First-principles data

InGaZnO4 (amorphous), O atom (bonded to 1 In, 2 Ga and 1 Zn; 3.46 Å from the defect) at interstitial H (charge +1; as a hydroxyl; nearest metals Ga at 2.6 Å, In at 2.6 Å, Zn at 2.6 Å, Zn at 2.9 Å and Ga at 3.2 Å) | DFT (r2SCAN) (remark: not checked against measurements; a learned potential made the glass; includes a lasting rearrangement of the glass; without the cell's charged background, about 0.2 eV higher per unit of positive charge; with the core hole its sign may differ) | initial-state oxygen 1s core-electron binding energy minus its mean value in the film without defects: -0.49 eV | initial-state ΔBE(O 1s) vs. the same atom without the defect: -0.23 eV